Simulation summary

## Ti6Ga2C (space group Fm-3m)
DFT-PBEsol results
magnetic moment: 0.21 μB/atom

## Cu2CdSiSe2Te2 (space group C2)
DFT-HSE06 results
optical absorption threshold at 10 per micron: 2.339 eV
reflectivity R(λ = 589 nm): 29.47 %
refractive index at 589 nm: 3.348
Im(ñ) at 589 nm: 0.287
refractive index at 193 nm: 2.158
Im(ñ) at 193 nm: 1.840

## RuCu5 (space group Cmmm), pressure: 5 GPa
DFT-PBEsol results
density of states N(E) averaged over approximately E_F ± 0.2 eV: 0.806 states/eV per atom
arithmetic mean of the Voigt and Reuss shear moduli: 62.10 GPa
Hill-averaged Young's modulus: 169.9 GPa
Voigt-Reuss-Hill Poisson ratio ν_VRH: 0.368
longitudinal wave speed c_L in a polycrystal: 5.429 km/s
S-wave velocity of the polycrystalline material: 2.481 km/s

## Sb2TeO6 (space group Ccce)
SevenNet-l3i5 (machine-learned potential) results
E_form: -0.97 eV per atom

## Ga3PBiSb (space group P3m1)
HSEsol results
computed bandgap: 0.00 eV

## SnVMoS6 (space group P3m1)
rev-vdW-DF2 results
lattice constant a: 3.406 Å
length of lattice vector c: 17.21 Å
volumetric mass density: 4.399 g cm⁻³
mean nearest-neighbour distance: 2.457 Å
shortest center-to-vertex distance in the Mo coordination polyhedron: 2.455 Å
longest center-to-vertex distance in the Mo coordination polyhedron: 2.456 Å

## Ag2Cu4Au3Sn3 (space group P3m1)
MS-B86bl results
density of states N(E) averaged over approximately E_F ± 0.4 eV: 0.243 states/eV per atom

## Sn2SeTe (space group Cm), +1% uniaxial strain along [100], other dimensions held
r2SCAN+rVV10 results
m_e*: 0.19 m_e